Simulation summary

* one F atom replacing one O atom in a-InGaZnO<sub>4</sub> at a reduced density of 4.75 g/cm³, site-averaged: HSE06 (remark: a learned potential made the glass; not checked against measurements; the sites that gave a value needn't be typical) reaction energy E<sub>r</sub> for occupying the vacant O site from ½F<sub>2</sub> (charge state going from +2 to +1, electron chemical potential at the CBM, negative if downhill) -4.97 eV
* N on O's site in amorphous In-Ga-Zn oxide (In:Ga:Zn = 3:1:1), at an O site originally bonded to Zn at 1.91 Å, In at 2.02 Å, In at 2.03 Å: r2SCAN (remark: a learned potential made the glass; not checked against measurements, and a related check on crystals missed; one site in one model) reaction energy E<sub>r</sub> for occupying the vacant O site from ½N<sub>2</sub> (charge state going from 0 to -1, electron chemical potential at the CBM, negative if downhill) 1.61 eV